{"compound": "rhombohedral Cd₄ZnS₂Se₃", "space_group": "R3m", "method": "PBEsol", "calculated lowest direct bandgap [eV]": 0.511}
{"compound": "Cs2Rb3LiF6", "space_group": "C2", "method": "r2SCAN", "calculated lowest direct bandgap [eV]": 5.582}
{"compound": "stannite SnCdCu₂Te₄", "system": "-0.8% uniaxial strain along [001]", "method": "revPBE0", "calculated lowest direct bandgap [eV]": 1.379, "ΔE vs. the undeformed cell [meV per atom]": 0.227, "σ_uniaxial (tensile > 0) [GPa]": -0.289}
{"compound": "monoclinic PdTeO₃", "space_group": "P2₁/m", "system": "+1% biaxial strain in the (001) plane", "method": "DD-r²SCANH", "calculated lowest direct bandgap [eV]": 2.794}
{"compound": "tetragonal Ba₄Ge₃O₁₀", "space_group": "I4/mmm", "system": "-1.5% uniaxial strain along [110]", "method": "PBEsol", "calculated lowest direct bandgap [eV]": 0.826}
{"compound": "rhombohedral GaAl₂Sb₃", "space_group": "R3", "method": "HSE06", "calculated lowest direct bandgap [eV]": 1.099}
{"compound": "AlB2PAs2", "space_group": "Imm2", "system": "at 10 GPa", "method": "optB88-vdW", "calculated lowest direct bandgap [eV]": 1.338}
{"compound": "orthorhombic PbHf₂SiO₈", "space_group": "Cmm2", "system": "on the lattice of Hf2SnSiO8", "method": "r²SCAN50", "calculated lowest direct bandgap [eV]": 6.759}